According to r²SCAN+rVV10//rev-vdW-DF2, the elementary step AlI2(ads) + CuCl(ads) → AlClI2(ads) + Cu(ads) on θ-CuAl2(101) (Al/Cu termination) (remark: the same calculation in rev-vdW-DF2 missed its lab check; the saddle is only one stage's, and another may be higher; DFT didn't follow the whole path) has an ETS − EIS, with the reactants adsorbed separately as the initial state of 0.05 eV.
At the RPBE//rev-vdW-DF2 level, the reaction Al(CH3CH(CH2)CH3)* + H* → Al* + CH3CH(CH3)CH3* on Al-terminated NiAl(100) shows an ETS − EIS, with the reactants adsorbed separately as the initial state of 1.93 eV.
At the rev-vdW-DF2 level, the reaction Ti(CH3CH(CH3)O)2* + H* → Ti(CH3CH(CH3)O)* + CH3CH(CH3)OH* on Si/Ti-terminated Ti5Si3(0001) (remark: this method missed its lab check; the program warned about an electronic state) shows an ETS − EIS, with the reactants adsorbed separately as the initial state of 3.18 eV.
According to RPBE//rev-vdW-DF2, AlCl3* + CuCl* -> AlCl4* + Cu* on Al/Cu-terminated η2 CuAl (001) (lattice parameters b < c < a) (remark: only an estimate, as no saddle converged; further bonds break past the saddle) has an ETS − EIS, with the reactants adsorbed separately as the initial state of 0.80 eV.